Computed values

Ca4AsSbO (I4mm), +0.8% (100) biaxial strain by HSE06 hybrid DFT -> V/N 24.7 Å^3/atom
Be3Zn3S5Se (P3m1) by r2SCAN meta-GGA -> computed E_gap 2.54 eV
Ga3SbN2 (Cmc21) by DFT-LDA -> GaN–GaSb mixing energy (P63mc endmembers as reference) 284.2 meV atom⁻¹
Rb3KSe2 (P-4m2) by DFT (PBEsol) -> B_0 16 GPa
Zr2CdZn6 intermetallic (P6/mmm) by rev-vdW-DF2 -> N(E) within ~0.2 eV of E_F 0.508 states/eV per atom
Cs2K2NaLi3Te4 (Fmm2) by r2SCAN meta-GGA -> computed E_gap 2.64 eV
BTe (P-3m1) by r²SCAN+D3(BJ) (remark: without LO-TO splitting) -> highest-frequency Γ mode without LO–TO splitting 999 cm-1
Hf4Ge3C (Pm-3m) by r2SCAN meta-GGA (remark: doubtful: the cell and its end members may not have kept one structure) -> HfC–HfGe mixing energy (Fm-3m endmembers as reference) 322.7 meV atom⁻¹
gold gallium oxide (AuGaO2) (P63/mmc) by MACE-MPA-0 (machine-learned potential) -> lowest zone-centre optic mode frequency (negative when imaginary) 50.57 cm-1
perfluoromethane phase II by HSE06+D3 -> lowest zone-centre optic mode frequency (negative when imaginary) 36.34 cm-1
Hf3CO2 (Immm), -1% biaxial strain in the (001) plane by mBEEF -> N(E) within ~0.2 eV of E_F 0.274 states/eV per atom
KSbS2 (C2/c), +0.75% uniaxial strain along [010] by r2SCAN meta-GGA -> total energy per atom referenced to zero strain 0.068 meV atom⁻¹, uniaxial tensile stress (negative in compression) 0.086 GPa
HgMg3STe3 (Amm2) by r2SCAN meta-GGA -> E_f -0.89 eV atom⁻¹
ScBi3Se4Te2 (Cm) by r²SCAN+D3(BJ) -> average distance between Bi and its 3 nearest neighbours 2.880 angstrom
ZrCu2Ni2Ga (Imm2), +1% biaxial strain in the (001) plane by HSE06 hybrid DFT -> lowest zone-centre optic mode frequency (negative when imaginary) 45.76 cm-1
WTi4C5 (P-6m2) by optB86b-vdW -> N(E) within ~0.2 eV of E_F 0.451 states/eV per atom